vdW-DF3-opt2 predicts that In4Bi [P-3m1] (remark: doubtful: differences from other cells or methods may come from unequal k-meshes, smearings or other settings) has a density of states within about 0.4 eV of the Fermi level of 0.463 states/eV per atom.
CHGNet 0.3.0 (machine-learned potential) gives MgZnS2 [P3m1] ((2,2) superlattice) a shear modulus (Hill average) of 12.89 GPa, a Young's modulus (Hill average) of 35.99 GPa, a Poisson's ratio (Hill average) of 0.396, a longitudinal speed of sound in a polycrystal of 5.037 km/s, a transverse speed of sound in a polycrystal of 2.091 km/s and an elastic Debye temperature of 252.7 K.